We ran ωB97M-V/C-PCM//B3LYP-D4 on rupture of the Si-N bond of Si(NH2)F2-N(SiH3)2 (cluster model of silicon nitride) in aqueous solution by the anion HO2⁻ with its O-O bond kept (with 3 extra explicit water molecules and 1 M etchant, via an associative route) (remark: this method missed its lab check; no saddle was found, so a constrained structure stands in for it) and found that its relative Gibbs energy of TS1 (Si-O formation, 25 °C, separated reactants taken as zero) is 24.5 kJ/mol.
When Si-O bond cleavage in Si(CH2SiH3)(OH)2-OSiH3 by HF2⁻ in water (cluster model of a low-k film or silane monolayer) (with 3 extra explicit water molecules and 1 M etchant, via an associative route) is calculated with ωB97M-V/SMD//B3LYP-D4 (remark: this method missed its lab check), the relative Gibbs energy of TS1 (Si-F formation, 25 °C, separated reactants taken as zero) is 53.2 kJ/mol, the ΔG(INT) vs. separated reactants (adduct, 25 °C) is 40.3 kJ/mol and the ΔG_TS2 (Si-O breaking + H transfer, T = 25 °C, relative to the free reactants) is 54.2 kJ/mol.
We ran r2SCAN-D4/SMD//B3LYP-D4 on the aqueous oxidation of the In-N bond of In(OH)2(H2O)-NH2 (a cluster model of InN) by H2O2 (3 further explicit waters, etchant at 1 mol/L, multistep oxidation) (remark: this method missed its lab check; includes the metal's uptake of water; the metal may hold too few waters) and found that its G_rel of the In–O bond-forming, H-transfer transition state TS1 (25 °C, zero at separated reactants) is -2.2 kJ/mol.
We ran LC-ωPBE-D3(BJ)/SMD//B3LYP-D4 on the aqueous cleavage of the Si-O bond of Si(CH3)2-O in the ring Si(CH3)2O(SiH2O) (a cluster model of a low-k organosilicate) by water (helped by H3PO4) (with 3 extra explicit water molecules and 1 M etchant, via an associative route) (remark: this method missed its lab check; in ωB97M-V/SMD it lies below a neighboring minimum, so is no barrier from that side) and found that its relative Gibbs energy of TS1 (Si-O formation, 25 °C, separated reactants taken as zero) is 34.4 kJ/mol.
We ran ωB97M-V/C-PCM//B3LYP-D4 on the aqueous cleavage of the Sc-N bond of Sc(OH)2(H2O)-NHSc(OH)2(H2O) (a cluster model of ScN) by HF (3 further explicit waters, etchant at 1 mol/L, a path on which the metal first binds the new group) (remark: this method missed its lab check; includes the metal's uptake of water; the metal may hold too few waters; forms with a further bridge, which can be much lower, were left out) and found that its relative Gibbs energy of TS1 (Sc-F formation, 25 °C, separated reactants taken as zero) is -79.4 kJ/mol, its ΔG_TS2 (Sc-N breaking + H transfer, T = 25 °C, relative to the free reactants) is -83.4 kJ/mol and its ΔG_PC relative to isolated reactants (T = 25 °C) is -204.5 kJ/mol.
We ran LC-ωPBE-D3(BJ)/SMD//B3LYP-D4 on Si–Si bond scission by OH⁻ in water for the silicon model cluster Si(SiH3)F2–SiH3 (no added explicit water, 1 mol L⁻¹ etchant, associative reaction path) (remark: this method missed its lab check; no saddle was found, so a constrained structure stands in for it; with so few waters the separated reactants lie too high, so the etchant seems too reactive) and found that its relative Gibbs energy of TS1 (Si-O formation, 25 °C, separated reactants taken as zero) is 22.3 kJ/mol.
When the aqueous cleavage of the Ga-N bond of GaCl2(H2O)-NH2 (a cluster model of GaN) by HCl (3 further explicit waters, etchant at 1 mol/L, its parts already together, a path on which the metal first binds the new group) is calculated with ωB97M-V/SMD//B3LYP-D4 (remark: this method missed its lab check; includes the metal's uptake of water; the metal may hold too few waters), the relative Gibbs energy of TS1 (Ga-Cl formation, 25 °C, separated reactants taken as zero) is 6.5 kJ/mol and the ΔG_TS2 (Ga-N breaking + H transfer, T = 25 °C, relative to the free reactants) is 27.7 kJ/mol.
When the aqueous cleavage of the Ta-N bond of TaO(OH)2-NHTaO(OH)2 (a cluster model of the oxidised surface of a nitride of Ta) by HF2⁻ (3 further explicit waters, etchant at 1 mol/L, a path on which the metal first binds the new group) is calculated with ωB97M-V/SMD//B3LYP-D4 (remark: this method missed its lab check; includes the metal's uptake of water; the metal may hold too few waters; forms with a further bridge, which can be much lower, were left out), the relative Gibbs energy of TS1 (Ta-F formation, 25 °C, separated reactants taken as zero) is -96.3 kJ/mol, the relative Gibbs energy of intermediate 1 (bond intact, new group other than H2O on the metal center, 25 °C, separated reactants = 0) is -159.8 kJ/mol, the Gibbs free energy ΔG at 25 °C of the second transition state, in which the Ta–F bond forms and hydrogen is transferred, referenced to infinitely separated reactants is -121.9 kJ/mol, the relative Gibbs energy ΔG of INT2 (bond uncleaved, incoming non-water group bound to the metal, 25 °C, separated reactants as zero) is -186.0 kJ/mol and the relative Gibbs energy of TS3 (Ta-N scission, 25 °C, separated reactants = 0) is -140.1 kJ/mol.
When HF-induced splitting of In(OH)2(H2O)-OIn(OH)2(H2O) (In2O3 model cluster) at its In–O bond with H3O⁺ as co-reactant under aqueous conditions (pathway with the new ligand coordinating to the metal first, 3 additional explicit waters, preformed etchant complex at 1 mol/L) is calculated with r2SCAN-D4/SMD//B3LYP-D4 (remark: this method missed its lab check; includes the metal's uptake of water; the metal may hold too few waters; forms with a further bridge, which can be much lower, were left out), the relative Gibbs energy of TS1 (In-F formation, 25 °C, separated reactants taken as zero) is -105.8 kJ/mol, the free energy of the second transition state (2 hydrogen transfers) with respect to the isolated reactants at 25 °C is -109.6 kJ/mol, the relative Gibbs energy ΔG of INT2 (bond uncleaved, incoming non-water group bound to the metal, 25 °C, separated reactants as zero) is -110.6 kJ/mol, the relative Gibbs energy of TS3 (In-O scission, 25 °C, separated reactants = 0) is -105.9 kJ/mol and the ΔG_PC relative to isolated reactants (T = 25 °C) is -126.6 kJ/mol.
When the F⁻-induced scission of the Zr–O bond of Zr(OH)3-OSi(OH)3 (a model cluster for Zr silicate) in water (pathway with the entering group first bound to the metal, at 1 M etchant with 3 more explicit waters) is calculated with ωB97M-V/SMD//B3LYP-D4 (remark: this method missed its lab check; includes the metal's uptake of water; the metal may hold too few waters; forms with a further bridge, which can be much lower, were left out), the G(TS1) − G(separated reactants) for Zr-F formation and Zr-O cleavage at 25 °C is -9.5 kJ/mol.